First-principles data

LAK on r²SCAN geometries predicts that an O atom (bonded to 1 Ga and 2 Zn; 2.56 Å from the defect) at an O vacancy (charge +2; the missing O was bonded to 1 Ga and 2 Zn; nearest metals Zn at 2.2 Å, Ga at 2.3 Å, Zn at 2.5 Å, Zn at 3.1 Å and Ga at 3.7 Å) in InGaZnO4 in a low-density amorphous state at 5.53 g/cm³ (remark: such values missed their lab check; a learned potential made the glass) has a quadrupole coupling C_Q of ¹⁷O of 4.26 MHz.